Calculated properties

[PBEsol] AlPt3 [P4/mbm, #127], tungsten substitutional on platinum (W_Pt) (site 3 of 3), 1 in 24: energy of substitution = 1.18 eV
[TM] Sn2SiGe3 [P1, #1], bismuth substitutional on germanium (Bi_Ge) (site 3 of 6), 1 in 12 (remark: doubtful: it includes the strain energy of another functional's geometry): energy of substitution = 1.05 eV
[TPSS] Al3Pd3PtSi [R3, #146], silver substitutional on platinum (Ag_Pt), 1 in 4 (remark: doubtful: it includes the strain energy of another functional's geometry): energy of substitution = 2.19 eV
[MACE-MPA-0 (machine-learned potential)] CdSiP2 [I-42d, #122], nitrogen substitutional on phosphorus (N_P), 1 in 16: energy of substitution = 0.02 eV
[r²SCAN+SOC] AlAg2NaF6 [R-3, #148], strontium substitutional on sodium (Sr_Na), 1 in 4: energy of substitution = -1.43 eV
[SevenNet-0 (machine-learned potential)] inverse perovskite AuRb3O, nitrogen substitutional on oxygen (N_O), 1 in 7 (remark: doubtful): energy of substitution = 4.74 eV
[PET-MAD-S 1.6 (machine-learned potential)] Al7Ag2CaSr2 [C2/m, #12], cadmium substitutional on aluminum (Cd_Al) (6-fold site), 1 in 21: energy of substitution = 0.04 eV
[PBEsol] AlIn2Te4 [I-42m, #121], bismuth substitutional on indium (Bi_In), 1 in 8: energy of substitution = 0.61 eV
[PBEsol] LaBS3 [C2/m, #12], silicon substitutional on boron (Si_B), 1 in 8: energy of substitution = 0.77 eV
[mBEEF] TaMoN [P4/nmm], Hf substituting for Mo, 1 in 8 (remark: doubtful: it includes the strain energy of another functional's geometry): energy of substitution = 0.43 eV
[PET-OMat-S (machine-learned potential)] In3Ga3SSe5, Pb substituting for Ga (next to 1 In, 2 S and 1 Se) in a sheet, 1 in 9: energy of substitution = 1.09 eV
[PBEsol] B1 CdO, fluorine substitutional on oxygen (F_O), 1 in 16: energy of substitution = -1.21 eV
[HSE06] Zn2HgBeS4 [R3m, #160], cadmium substitutional on zinc (Cd_Zn) (site 2 of 2), 1 in 8 (remark: doubtful: it includes the strain energy of another functional's geometry): energy of substitution = 0.60 eV
[SevenNet-l3i5 (machine-learned potential)] SnGeO4 [Pmmm, #47], lead substitutional on tin (Pb_Sn) (site 2 of 2), 1 in 6: energy of substitution = 3.21 eV
[r2SCAN] rhombohedral BiBaO3, lead substitutional on bismuth (Pb_Bi) (site 1 of 2), 1 in 6: energy of substitution = 0.45 eV
[HSE06] infinite-layer CuCaO2, molybdenum substitutional on copper (Mo_Cu), 1 in 8: energy of substitution = -1.94 eV
[OFR2] Ti2ZrMoC4 [R3m], Lu substituting for Zr, 1 in 4: energy of substitution = 0.73 eV
[rev-vdW-DF2] Mo4S3SeTe4 [P3m1, #156], bromine substitutional on tellurium (Br_Te) (site 1 of 4), 1 in 12: energy of substitution = -0.15 eV
[r²SCAN+D3(BJ)] Sn2GeSi [Pm, #6], aluminum substitutional on tin (Al_Sn) (site 4 of 6), 1 in 12: energy of substitution = 0.14 eV
[rev-vdW-DF2] Ir3V [Pm-3m, #221], indium substitutional on vanadium (In_V), 1 in 8 (remark: doubtful: it includes the strain energy of another functional's geometry): energy of substitution = 2.11 eV
[MACE-MPA-0 (machine-learned potential)] Cu2O3 [Fdd2, #43], cadmium substitutional on copper (Cd_Cu), 1 in 12: energy of substitution = -0.18 eV
[HSE06] A15 PdV3 [Pm-3n, #223], cadmium substitutional on palladium (Cd_Pd), 1 in 8: energy of substitution = 2.06 eV
[PBEsol] Sr4As2Te [I4_1/amd, #141], tin substitutional on arsenic (Sn_As), 1 in 8 (remark: doubtful): energy of substitution = 2.28 eV
[r²SCAN+D3(BJ)] Ag3PSe4 [Pmn21], Sn substituting for P, 1 in 4: energy of substitution = -0.30 eV